Computed values

The (010) surface of C6I6 [P21/c] was studied in r2SCAN (remark: on (010), nearest to C), where its activation barrier Ea for dissociative adsorption of H₂(g) calculated with the r2SCAN functional equals 2.734 eV and its r2SCAN saddle-point energy for H₂ dissociation equals 2.73 eV.
The (201̄) face of Co₄Al₅Si [#12] was studied in r2SCAN (remark: on (20−1), nearest to Co), where its activation barrier Ea for dissociative adsorption of H₂(g) calculated with the r2SCAN functional equals 0.02 eV, its r2SCAN dissociative adsorption energy of H₂ (adjacent fragments) equals -1.14 eV and its r2SCAN saddle-point energy for H₂ dissociation equals 0.02 eV.
Within r2SCAN, the (110) surface of Cu2InSe3 [Cc] (remark: on the Se side of (110), nearest to Se) is found to have an activation barrier Ea for dissociative adsorption of H₂(g) calculated with the r2SCAN functional of 0.626 eV and a r2SCAN saddle-point energy for H₂ dissociation of 0.63 eV.
Within r2SCAN, the (100) face of antiperovskite Sc₃InN [#221] (remark: on the Sc2N side of (100), with the saddle 0.07 eV below the gas) is found to have an activation barrier Ea for dissociative adsorption of H₂(g) calculated with the r2SCAN functional of 0 eV.
Within r2SCAN, the (102) face of chalcopyrite MgGeP₂ (remark: on (102), nearest to Ge and P) is found to have an activation barrier Ea for dissociative adsorption of H₂(g) calculated with the r2SCAN functional of 0.407 eV, a ΔE‡_diss(H₂*, r²SCAN) of 0.54 eV and a r2SCAN saddle-point energy for H₂ dissociation of 0.41 eV.
The (0001) face of Pb₂SbI [#166] was studied in r2SCAN (remark: on the Pb side of (0001), next to Pb and Sb), where its activation barrier Ea for dissociative adsorption of H₂(g) calculated with the r2SCAN functional equals 1.721 eV and its r2SCAN saddle-point energy for H₂ dissociation equals 1.72 eV.
Within r2SCAN, the (101̄0) face of AlZr₄N₃ [#194] (remark: on (10−10), with the saddle 0.13 eV below the gas) is found to have an activation barrier Ea for dissociative adsorption of H₂(g) calculated with the r2SCAN functional of 0 eV.
The (21̄1̄1) face of Mg₇In₂ [#162] was studied in r2SCAN (remark: on (2−1−11), next to Mg), where its activation barrier Ea for dissociative adsorption of H₂(g) calculated with the r2SCAN functional equals 0.901 eV, its r2SCAN dissociative adsorption energy of H₂ (adjacent fragments) equals -0.24 eV and its r2SCAN saddle-point energy for H₂ dissociation equals 0.90 eV.
The (100) face of TlLa₄Te₃ [#139] was studied in r2SCAN (remark: on (100), next to La and Tl), where its activation barrier Ea for dissociative adsorption of H₂(g) calculated with the r2SCAN functional equals 0.585 eV, its ΔE‡_diss(H₂*, r²SCAN) equals 0.76 eV, its r2SCAN saddle-point energy for H₂ dissociation equals 0.58 eV and its r2SCAN dissociative adsorption energy of H₂ (adjacent fragments) equals 0.25 eV.
The (010) face of AgSn₂As₃ [#9] was studied in r2SCAN (remark: on (010), next to As and Sn), where its activation barrier Ea for dissociative adsorption of H₂(g) calculated with the r2SCAN functional equals 0.787 eV, its r2SCAN dissociative adsorption energy of H₂ (adjacent fragments) equals -0.54 eV and its r2SCAN saddle-point energy for H₂ dissociation equals 0.79 eV.
Within r2SCAN, the (112̄0) face of CdAlSbTe [#160] (remark: on (11−20), next to Al and Sb) is found to have an activation barrier Ea for dissociative adsorption of H₂(g) calculated with the r2SCAN functional of 0.991 eV, a r2SCAN dissociative adsorption energy of H₂ (adjacent fragments) of 0.23 eV and a r2SCAN saddle-point energy for H₂ dissociation of 0.99 eV.
The (001) face of Mn₇GaN₂ [#123] was studied in r2SCAN (remark: on the Mn2N side of (001), next to Mn), where its activation barrier Ea for dissociative adsorption of H₂(g) calculated with the r2SCAN functional equals 0.54 eV, its r2SCAN dissociative adsorption energy of H₂ (adjacent fragments) equals -0.16 eV and its r2SCAN saddle-point energy for H₂ dissociation equals 0.54 eV.
The (001) surface of Zn2Al2S5 [P21] was studied in r2SCAN (remark: on (001), next to Al and S), where its activation barrier Ea for dissociative adsorption of H₂(g) calculated with the r2SCAN functional equals 0.604 eV, its ΔE‡_diss(H₂*, r²SCAN) equals 0.73 eV, its r2SCAN saddle-point energy for H₂ dissociation equals 0.60 eV and its r2SCAN dissociative adsorption energy of H₂ (adjacent fragments) equals -0.20 eV.
Within r2SCAN, the (100) face of Mn₇GeN₂ [#225] (remark: on the Mn3Ge side of (100), next to Mn) is found to have an activation barrier Ea for dissociative adsorption of H₂(g) calculated with the r2SCAN functional of 0.009 eV, a r2SCAN saddle-point energy for H₂ dissociation of 0.01 eV and a r2SCAN dissociative adsorption energy of H₂ (adjacent fragments) of -0.75 eV.
Within the study of a molecule's splitting in DFT (r2SCAN, on a path from the gas that only a learned potential relaxed), the (301) face of FeNi₈ [#139] (remark: on (301)) is found to have an activation barrier Ea for dissociative adsorption of H₂(g) calculated with the r2SCAN functional of 0 eV.
Within r2SCAN, the (001) face of Mg₄Zr₃ [#139] (remark: on the first side of (001), nearest to Mg) is found to have an activation barrier Ea for dissociative adsorption of H₂(g) calculated with the r2SCAN functional of 0.696 eV and a r2SCAN saddle-point energy for H₂ dissociation of 0.70 eV.
The (0001) face of BaPb₃O₄ [#164] was studied in r2SCAN (remark: on (0001), nearest to Ba and O), where its activation barrier Ea for dissociative adsorption of H₂(g) calculated with the r2SCAN functional equals 0.927 eV.
The (110) face of ordered Hg₀.₂₅Cd₀.₇₅S [#215] was studied in r2SCAN (remark: on (110), next to Cd and S), where its activation barrier Ea for dissociative adsorption of H₂(g) calculated with the r2SCAN functional equals 0.434 eV, its r2SCAN saddle-point energy for H₂ dissociation equals 0.43 eV and its r2SCAN dissociative adsorption energy of H₂ (adjacent fragments) equals -0.29 eV.
The (100) surface of Ag2HgGeSe2S2 [C2] was studied in r2SCAN (remark: on (100), next to Ag and S), where its activation barrier Ea for dissociative adsorption of H₂(g) calculated with the r2SCAN functional equals 1.425 eV, its r2SCAN dissociative adsorption energy of H₂ (adjacent fragments) equals 1.30 eV and its r2SCAN saddle-point energy for H₂ dissociation equals 1.43 eV.
Within r2SCAN, the (201) surface of CsTl3Bi2 [C2/m] (remark: on (201), next to Bi, Cs and Tl) is found to have an activation barrier Ea for dissociative adsorption of H₂(g) calculated with the r2SCAN functional of 1.165 eV, a r2SCAN dissociative adsorption energy of H₂ (adjacent fragments) of 0.97 eV and a r2SCAN saddle-point energy for H₂ dissociation of 1.16 eV.
The (111) surface of Zr4Co7Ge6 [Im-3m] was studied in r2SCAN (remark: on the Co side of (111), with the saddle 0.31 eV below the gas), where its activation barrier Ea for dissociative adsorption of H₂(g) calculated with the r2SCAN functional equals 0 eV.
The (100) face of AcIr₂Zn₄ [#136] was studied in r2SCAN (remark: on (100), nearest to Ac and Ir), where its activation barrier Ea for dissociative adsorption of H₂(g) calculated with the r2SCAN functional equals 0.16 eV, its ΔE‡_diss(H₂*, r²SCAN) equals 0.26 eV and its r2SCAN saddle-point energy for H₂ dissociation equals 0.16 eV.
Within r2SCAN, the (110) surface of chalcopyrite BeSiAs2 [I-42d] (remark: on (110), nearest to As and Si) is found to have an activation barrier Ea for dissociative adsorption of H₂(g) calculated with the r2SCAN functional of 0.443 eV, a ΔE‡_diss(H₂*, r²SCAN) of 0.50 eV and a r2SCAN saddle-point energy for H₂ dissociation of 0.44 eV.
Within r2SCAN, the (100) face of SrCa₂Ti₂O₇ [#36] (remark: on (100), nearest to Ca and O) is found to have an activation barrier Ea for dissociative adsorption of H₂(g) calculated with the r2SCAN functional of 0.102 eV, a ΔE‡_diss(H₂*, r²SCAN) of 0.21 eV and a r2SCAN saddle-point energy for H₂ dissociation of 0.10 eV.
Within r2SCAN, the (110) surface of Sc7As3 [I4/mcm] (remark: on the Sc side of (110), with the saddle 0.17 eV below the gas) is found to have an activation barrier Ea for dissociative adsorption of H₂(g) calculated with the r2SCAN functional of 0 eV.
The (011) surface of Sc5As2S [Pnma] was studied in r2SCAN (remark: on (011), with the saddle 0.28 eV below the gas), where its activation barrier Ea for dissociative adsorption of H₂(g) calculated with the r2SCAN functional equals 0 eV.
The (100) face of CaIn₅O₈ [#212] was studied in r2SCAN (remark: on (100), next to In and O), where its activation barrier Ea for dissociative adsorption of H₂(g) calculated with the r2SCAN functional equals 0.548 eV, its ΔE‡_diss(H₂*, r²SCAN) equals 0.64 eV and its r2SCAN saddle-point energy for H₂ dissociation equals 0.55 eV.
Within r2SCAN, the (010) surface of GaAl4Sb5 [Imm2] (remark: on (010), next to Al and Sb) is found to have an activation barrier Ea for dissociative adsorption of H₂(g) calculated with the r2SCAN functional of 0.936 eV, a r2SCAN dissociative adsorption energy of H₂ (adjacent fragments) of 0.31 eV and a r2SCAN saddle-point energy for H₂ dissociation of 0.94 eV.
The (110) face of Ta₃Al₂C [#213] was studied in the study of a molecule's splitting in DFT (r2SCAN, on a path from the gas that only a learned potential relaxed) (remark: on (110)), where its activation barrier Ea for dissociative adsorption of H₂(g) calculated with the r2SCAN functional equals 0 eV.
The (001) surface of Ba5YO6 [C2/m] was studied in r2SCAN (remark: on (001), next to Ba and O), where its activation barrier Ea for dissociative adsorption of H₂(g) calculated with the r2SCAN functional equals 0.224 eV, its r2SCAN dissociative adsorption energy of H₂ (adjacent fragments) equals -0.22 eV and its r2SCAN saddle-point energy for H₂ dissociation equals 0.22 eV.
The (100) face of Y₆Fe₂In [#71] was studied in the study of a molecule's splitting in DFT (r2SCAN, on a path from the gas that only a learned potential relaxed) (remark: on (100)), where its activation barrier Ea for dissociative adsorption of H₂(g) calculated with the r2SCAN functional equals 0 eV.
The (001) face of Ba₄AuSi₃ [#25] was studied in r2SCAN (remark: on the first side of (001), with the saddle 0.04 eV below the gas), where its activation barrier Ea for dissociative adsorption of H₂(g) calculated with the r2SCAN functional equals 0 eV.